Simulation summary

DFT-HSE06 run on AlICl6 in C2, no. 5 finished: theoretical band gap = 3.44 eV
DFT-r2SCAN run on cubic perovskite SrNbO3 in Pm-3m, no. 221 finished: theoretical band gap = 0.00 eV
DFT-r2SCAN run on SrRh2Be4P2 in P4/mmm, no. 123 finished: theoretical band gap = 0.00 eV
DFT-HSE06 run on K2P2S6 in Immm, no. 71 finished: theoretical band gap = 2.63 eV
r2SCAN+rVV10 run on Tl2Ge2Te3 in C2, no. 5 finished: theoretical band gap = 0.54 eV
DFT-r2SCAN run on MgCuIn in F-43m, no. 216 finished: theoretical band gap = 0.00 eV
DD-r2SCANH with spin-orbit coupling run on CsMoO2(AsO4) in Fddd finished: theoretical band gap = 5.75 eV
DFT-HSE06 run on BaPb3Cl8 in I4/mmm, no. 139 finished: theoretical band gap = 4.29 eV
DFT-HSE06 run on Mg6SbAsN2 in Fm-3m finished: theoretical band gap = 1.85 eV
DFT-HSE06 run on Tl3SbTe3 in P1 finished: theoretical band gap = 0.81 eV
DFT-HSE06 run on LuI2Br in C2, no. 5 finished: theoretical band gap = 3.99 eV
r2SCAN+U+rVV10 run on BaNi(O2)2 in Immm, no. 71 finished: theoretical band gap = 2.14 eV
DFT (LDA) run on HfNiBi2 in P3m1, no. 156 finished: theoretical band gap = 0.00 eV
DD-r2SCANH with spin-orbit coupling run on RhNbO4 in I41md, no. 109 finished: theoretical band gap = 2.28 eV
DFT-HSE06 run on LiMg2TcN4 in Pnma, no. 62 finished: theoretical band gap = 3.06 eV
DFT-HSE06 run on Cs2GeSbAs in Ima2, no. 46 finished: theoretical band gap = 1.27 eV
DFT-HSE06 run on K2SnTe2 in Immm, no. 71 finished: theoretical band gap = 0.00 eV
DFT-HSE06 run on Rb2Pd3S4 in Fddd, no. 70 finished: theoretical band gap = 2.34 eV
DFT-HSE06 run on NaI3Br3 in P1, no. 1 finished: theoretical band gap = 1.93 eV
DFT-r2SCAN run on CsTaMoO6 in Ima2, no. 46 finished: theoretical band gap = 3.16 eV
DFT-HSE06 run on LiSbS2 in I41/amd, no. 141 finished: theoretical band gap = 0.00 eV
DFT-HSE06 run on K3Na3(NO2)Br5 in P1, no. 1 finished: theoretical band gap = 4.66 eV
DFT-HSE06 run on Sr2OsH6 in Fm-3m, no. 225 finished: theoretical band gap = 3.70 eV
GW (G₀W₀@r2SCAN) run on LaZnPO in P3m1, no. 156 finished: theoretical band gap = 2.29 eV; vs expt.: LaZnPO (phase not stated): optical gap = 1.7 eV (direct allowed; weak absorption tail below 3 eV, assigned with bulk data and calculations, optical absorption)